Computed values

1. Sr2PI in P-3m1, #164: PET-OMat-S (machine-learned potential) volume 35.7 Å³/atom
2. ZnMnO2 in P-4m2, #115: PET-OMat-S (machine-learned potential) volume 13.3 Å³/atom